Compound; Symmetry; Case; Method; Remark; Change in unrelaxed cleavage energy per Mo atom with respect to the pristine crystal [eV]; Rigid-block cohesive strength estimated at the separation of maximum traction in r2SCAN [GPa]; Relative shift of the maximum traction from the pure-crystal value, estimated at the opening of maximum traction in r2SCAN [%]
Ru; P63/mmc; cleavage through a sheet of Mo on Ru sites in the (0001) plane, 3.95 Mo per nm² or 1 per 4 primitive cells of the plane, neutral cell, cut between atomic planes 2.13 Å apart; RPBE on rescaled r²SCAN geometries; not checked against measurements; 0.12; 35.0; 0.2